Simulation summary

tetragonal Ni12Sn3Ta (space group P4/mmm) by r²SCAN => L* 81, CIE a* 3, b* 7, C* 7
orthorhombic AgAu2Zn (space group Cmmm) by r²SCAN => L* 89, CIE a* 0.00, b* 16, C* 16
tetragonal In5Ir4Pt (space group P4/mmm) by r²SCAN => L* 74, CIE a* 3, b* 4, C* 5
tetragonal CeIrSi3 (space group I4mm) by r²SCAN => L* 78, CIE a* 2, b* 5, C* 5